Computed values

r²SCAN gives a Mg-on-Ga substitution adjacent to a F-on-N substitution in GaN (charge -1) (remark: such values missed their lab check) an initial-state N 1s BE shift vs. pristine bulk (one atom, 2.5 Å from defect center) of -1.30 eV, an initial-state N 1s BE shift vs. pristine bulk (one atom, 2.7 Å from defect center) of -1.04 eV, an initial-state N 1s BE shift vs. pristine bulk (one atom, 2.8 Å from defect center) of -0.98 eV, an initial-state N 1s BE shift vs. pristine bulk (one atom, 2.9 Å from defect center) of -0.41 eV, an initial-state N 1s BE shift vs. pristine bulk (one atom, 3.0 Å from defect center) of -0.38 eV and an initial-state N 1s BE shift vs. pristine bulk (one atom, 3.4 Å from defect center) of -0.33 eV.